HSE06 predicts that tetragonal Zr₄Mg₅ [I4/mmm] (biaxially strained by -2% in the (110) plane) has a calculated band-gap energy of 0.0 eV. rVV10 gives triclinic C₁₆H₁₂N₂O₈PtS₄ [P-1] (at 8 gigapascals) a calculated band-gap energy of 0.9 eV. r2SCAN predicts that tetragonal BiZnSrSb [I4/mmm] has a calculated band-gap energy of 0.0 eV. LDA+U predicts that RbUO3 [Pm-3m] has a calculated band-gap energy of 2.9 eV. HSE06 predicts that monoclinic Sn₂Cd₂MgO₅ [Cm] has a calculated band-gap energy of 1.5 eV. r2SCAN gives hexagonal SnTa₂ [P6₃/mmc] a calculated band-gap energy of 0.0 eV. HSE06 gives Rb2ZnS2 [Ibam] a calculated band-gap energy of 3.6 eV. B3PW91 predicts that 6H-SiC [P6₃mc] has a calculated band-gap energy of 3.4 eV. Experimentally, it has a band gap of 3.0 eV (6H, 300 K).